Simulation summary

formula; symmetry; system; method; remark; result
Tl2NbO3F; I4mm; -1.5% uniaxial strain along [100]; DFT (r2SCAN); doubtful; shortest distance from Nb to its first shell of neighbours 1.823 Å
BrI₂NbO; C2/m; -; HSE06+D3; -; "shortest distance from Nb to its first shell of neighbours 1.919 Å; longest distance from Nb to its first shell of neighbours 1.919 Å"